First-principles data

## gaseous ScCl3(thf)⁻, doublet, anion of: trichloro(tetrahydrofuran)scandium
ωB97X-D3(BJ) results
Hirshfeld spin population on the tetrahydrofuran ligand: 0.05